Simulation summary

With r²SCAN, we obtain for ZrN (Fm-3m, No. 225) (compressive loading in the [110] direction, uniaxial stress state) (remark: past the first instability in r2SCAN) a volumetric strain (expansion positive) under 30% compressive strain of -13.1 %.

Calculations on Cu6Sn5 (C2/c, No. 15) (η′-phase structure, axes b < c < a, β = 98°, in shear on (110) along [1-10], other stresses relaxed) with r²SCAN yield a ΔV/V_0 at shear strain γ = 1.4% of 0.0 %, a ΔV/V_0 at shear strain γ = 3.5% of 0.1 %, a ΔV/V_0 at shear strain γ = 7% of 0.4 %, a ΔV/V_0 at shear strain γ = 10.5% of 0.8 %, a ΔV/V_0 at shear strain γ = 14% of 1.4 % and a ΔV/V_0 at shear strain γ = 17.5% of 2.1 %.

With r²SCAN, we obtain for NbC (Fm-3m, No. 225) (under (110)[1-10] shear, all other stress components relaxed) a ΔV/V_0 at shear strain γ = 1.4% of 0.0 %, a ΔV/V_0 at shear strain γ = 3.5% of 0.2 % and a ΔV/V_0 at shear strain γ = 7% of 0.7 %.

With r²SCAN, we obtain for TaAl3 (I4/mmm) (D022 structure, in uniaxial strain normal to (110), lateral lattice held) a relative change in volume ΔV/V_0 under 1.2% tensile strain of 1.2 %, a relative change in volume ΔV/V_0 under 3% tensile strain of 3.0 %, a relative change in volume ΔV/V_0 under 6% tensile strain of 6.0 %, a relative change in volume ΔV/V_0 under 9% tensile strain of 9.0 %, a relative change in volume ΔV/V_0 under 12% tensile strain of 12.0 % and a relative change in volume ΔV/V_0 under 15% tensile strain of 15.0 %.

Calculations on Mo2C (Pbcn, No. 60) (ζ-Fe2N structure, a < c < b, shear along [100] on (010), remaining stresses relaxed to zero) with r²SCAN yield a ΔV/V_0 at shear strain γ = 1.4% of 0.0 %, a ΔV/V_0 at shear strain γ = 3.5% of 0.1 %, a ΔV/V_0 at shear strain γ = 7% of 0.3 %, a ΔV/V_0 at shear strain γ = 10.5% of 0.6 % and a ΔV/V_0 at shear strain γ = 14% of 1.0 %.

Calculations on SnS2 (P-3m1, No. 164) (1T, uniaxial stress, tensile along [2-1-10], other stress components fully relaxed) with r²SCAN+rVV10 yield a relative change in volume ΔV/V_0 under 15% tensile strain of 4.9 %.

Calculations on Al3Sc (Pm-3m, No. 221) (L12-ordered, fully relaxed [211] tensile test) with r²SCAN (remark: past the first instability in r2SCAN) yield a relative change in volume ΔV/V_0 under 17.5% tensile strain of 11.7 %, a relative change in volume ΔV/V_0 under 20% tensile strain of 13.3 %, a relative change in volume ΔV/V_0 under 22.5% tensile strain of 14.9 %, a relative change in volume ΔV/V_0 under 25% tensile strain of 16.4 % and a relative change in volume ΔV/V_0 under 27.5% tensile strain of 17.7 %.

Calculations on NbAl3 (I4/mmm, No. 139) (D0₂₂, uniaxial tension along [100], other stresses relaxed) with r²SCAN (remark: past the first instability in r2SCAN) yield a relative change in volume ΔV/V_0 under 15% tensile strain of 8.8 %, a relative change in volume ΔV/V_0 under 15.7% tensile strain of 9.0 %, a relative change in volume ΔV/V_0 under 16.2% tensile strain of 9.1 %, a relative change in volume ΔV/V_0 under 16.9% tensile strain of 9.1 % and a relative change in volume ΔV/V_0 under 17.5% tensile strain of 8.3 %.

Calculations on NaCl (Fm-3m, No. 225) (under (111)[11-2] shear, all other stress components relaxed) with r²SCAN yield a ΔV/V_0 at shear strain γ = 21% of 4.0 % and a ΔV/V_0 at shear strain γ = 24.5% of 5.4 %.

With r²SCAN, we obtain for Ru (Fm-3m, No. 225) ((111)[11-2] shear at a constant hydrostatic pressure of 8 GPa, other stress components relaxed, stress and strain relative to the hydrostatic state) (remark: past the first instability in r2SCAN) a ΔV/V_0 at shear strain γ = 10.5% of 0.4 %, a ΔV/V_0 at shear strain γ = 14% of 0.7 %, a ΔV/V_0 at shear strain γ = 17.5% of 1.1 %, a ΔV/V_0 at shear strain γ = 21% of 1.5 % and a ΔV/V_0 at shear strain γ = 24.5% of 1.9 %.

Calculations on GaP (F-43m, No. 216) (under (111)[-1-12] shear, all other stress components relaxed) with r²SCAN yield a ΔV/V_0 at shear strain γ = 1.4% of 0.0 %, a ΔV/V_0 at shear strain γ = 3.5% of 0.0 %, a ΔV/V_0 at shear strain γ = 7% of 0.0 %, a ΔV/V_0 at shear strain γ = 10.5% of -0.1 %, a ΔV/V_0 at shear strain γ = 14% of -0.2 % and a ΔV/V_0 at shear strain γ = 17.5% of -0.2 %.

With r²SCAN, we obtain for CoAl (Pm-3m, No. 221) (under uniaxial tension along [100], all other stress components relaxed) (remark: run without spin, though a magnetic state lies lower at the highest stress) a relative change in volume ΔV/V_0 under 1% tensile strain of 0.5 %, a relative change in volume ΔV/V_0 under 2.5% tensile strain of 1.1 %, a relative change in volume ΔV/V_0 under 5% tensile strain of 2.0 %, a relative change in volume ΔV/V_0 under 7.5% tensile strain of 2.9 %, a relative change in volume ΔV/V_0 under 10% tensile strain of 3.8 % and a relative change in volume ΔV/V_0 under 12.5% tensile strain of 4.7 %.

With r²SCAN, we obtain for Ag (Fm-3m, No. 225) (under uniaxial tension along [211], all other stress components relaxed) (remark: past the first instability in r2SCAN) a relative change in volume ΔV/V_0 under 10% tensile strain of 3.3 %, a relative change in volume ΔV/V_0 under 12.5% tensile strain of 4.1 %, a relative change in volume ΔV/V_0 under 15% tensile strain of 4.9 %, a relative change in volume ΔV/V_0 under 17.5% tensile strain of 5.7 % and a relative change in volume ΔV/V_0 under 20% tensile strain of 6.4 %.

Calculations on IrSi (Pnma, No. 62) (MnP prototype, b < a < c setting, pure shear stress on (100) along [010], other strains free to relax) with r²SCAN yield a ΔV/V_0 at shear strain γ = 1.4% of 0.0 %, a ΔV/V_0 at shear strain γ = 3.5% of 0.1 %, a ΔV/V_0 at shear strain γ = 7% of 0.4 %, a ΔV/V_0 at shear strain γ = 10.5% of 1.0 %, a ΔV/V_0 at shear strain γ = 12.2% of 1.4 % and a ΔV/V_0 at shear strain γ = 14% of 1.9 %.

Calculations on Ti5Si3 (P6_3/mcm, No. 193) (Mn5Si3-type crystal, [0001] shear loading on (01-10), cell otherwise free to relax) with r²SCAN yield a ΔV/V_0 at shear strain γ = 21% of 2.2 %, a ΔV/V_0 at shear strain γ = 22.8% of 2.5 %, a ΔV/V_0 at shear strain γ = 24.5% of 2.9 %, a ΔV/V_0 at shear strain γ = 25.4% of 3.0 %, a ΔV/V_0 at shear strain γ = 26.2% of 3.2 % and a ΔV/V_0 at shear strain γ = 28% of 3.5 %.

Calculations on Co (P63/mmc) (in uniaxial strain normal to (10-10), lateral lattice held) with GGA-PBEsol yield a relative change in volume ΔV/V_0 under 1.2% tensile strain of 1.2 %, a relative change in volume ΔV/V_0 under 3% tensile strain of 3.0 %, a relative change in volume ΔV/V_0 under 6% tensile strain of 6.0 %, a relative change in volume ΔV/V_0 under 9% tensile strain of 9.0 % and a relative change in volume ΔV/V_0 under 12% tensile strain of 12.0 %.

With r²SCAN, we obtain for ZrO2 (Pca21) (polar orthorhombic structure, axes b < c < a, in tension along [100], other stresses relaxed) a relative change in volume ΔV/V_0 under 1% tensile strain of 0.5 %, a relative change in volume ΔV/V_0 under 2.5% tensile strain of 1.5 %, a relative change in volume ΔV/V_0 under 3.8% tensile strain of 2.4 %, a relative change in volume ΔV/V_0 under 4.4% tensile strain of 2.9 %, a relative change in volume ΔV/V_0 under 5% tensile strain of 3.6 % and a relative change in volume ΔV/V_0 under 5.3% tensile strain of 4.0 %.

Calculations on NiAl3 (Pnma) (cementite-type structure, axes c < a < b, in shear on (110) along [001], other stresses relaxed) with r²SCAN (remark: past the peak, where the crystal may have given way) yield a ΔV/V_0 at shear strain γ = 13.6% of -0.2 %.

Calculations on HfC (Fm-3m) (in shear on (001) along [110], other stresses relaxed) with r²SCAN yield a ΔV/V_0 at shear strain γ = 21% of 0.0 %, a ΔV/V_0 at shear strain γ = 24.5% of 0.3 %, a ΔV/V_0 at shear strain γ = 28% of 0.7 % and a ΔV/V_0 at shear strain γ = 31.5% of 1.3 %.

Calculations on GaN (F-43m) (in tension along [110], other stresses relaxed) with r²SCAN yield a relative change in volume ΔV/V_0 under 15% tensile strain of 5.2 %, a relative change in volume ΔV/V_0 under 17.5% tensile strain of 5.6 %, a relative change in volume ΔV/V_0 under 20% tensile strain of 5.7 %, a relative change in volume ΔV/V_0 under 22.5% tensile strain of 5.7 %, a relative change in volume ΔV/V_0 under 25% tensile strain of 5.6 % and a relative change in volume ΔV/V_0 under 27.5% tensile strain of 5.1 %.

With r²SCAN, we obtain for an ordered substitutional alloy with Si occupying 1/16 of the Cu sites in Cu (Fm-3m, No. 225) (Cu15Si (neutral, Im-3m), loaded in tension along [110] with the transverse and shear stresses relaxed) a relative change in volume ΔV/V_0 under 10% tensile strain of 1.3 %.

Calculations on CdS (F-43m, No. 216) (under (111)[11-2] shear, all other stress components relaxed) with r²SCAN yield a ΔV/V_0 at shear strain γ = 42% of -7.8 %, a ΔV/V_0 at shear strain γ = 43.5% of -8.3 %, a ΔV/V_0 at shear strain γ = 45.5% of -9.1 % and a ΔV/V_0 at shear strain γ = 49% of -10.6 %.

With r²SCAN, we obtain for CoSi (P2_13, No. 198) (B20 structure, (001)[100] shear, other stresses relaxed) a ΔV/V_0 at shear strain γ = 1.4% of 0.0 %, a ΔV/V_0 at shear strain γ = 3.5% of 0.1 %, a ΔV/V_0 at shear strain γ = 7% of 0.3 %, a ΔV/V_0 at shear strain γ = 10.5% of 0.5 %, a ΔV/V_0 at shear strain γ = 14% of 1.0 % and a ΔV/V_0 at shear strain γ = 17.5% of 1.5 %.

With r²SCAN, we obtain for HfN (Fm-3m, No. 225) (under (111)[11-2] shear, all other stress components relaxed) a ΔV/V_0 at shear strain γ = 21% of 3.6 % and a ΔV/V_0 at shear strain γ = 24.5% of 5.0 %.